Calculated properties

At the r2SCAN level, an O atom (bonded to 2 In and 1 Zn at 2.06 to 2.09 Å) in reduced-density amorphous InGaZnO₄ (ρ = 4.75 g cm⁻³) (defect-free, quenched sample 4) (remark: such values missed their lab check; a learned potential made the glass) shows a ¹⁷O quadrupole coupling constant (C_Q) of 6.40 MHz and an electric field gradient asymmetry parameter of 0.35.